First-principles data

Task: estimate the rev-vdW-DF2 result for HCHO on W(110) (remark: this method missed its lab check on binding energies).
Answer: harmonic ΔG_ads at 200 °C, 10 Pa -1.20 eV, harmonic ΔG_ads at 300 °C, 10 Pa -0.94 eV and harmonic ΔG_ads at 400 °C, 10 Pa -0.68 eV